DFT results

We ran PBEsol+D3 on the (100) facet of Hg$_{2}$Te$_{3}$Zn (I-4m2) (t$_{film}$ = 11.2 Å) and found that its electron affinity is 4.29 eV.
When the (010) facet of CdMg$_{2}$S$_{2}$Se (Cmc2$_{1}$) (t$_{film}$ = 7.1 Å) is calculated with LDA, the electron affinity is 4.04 eV.
When a sheet of Se$_{2}$Te is calculated with HSE06, the electron affinity is 5.07 eV.
We ran HSE06 on the (11-20) facet of BGa$_{3}$N$_{2}$P$_{2}$ (P3m1) (t$_{film}$ = 6.7 Å) and found that its electron affinity is 3.64 eV.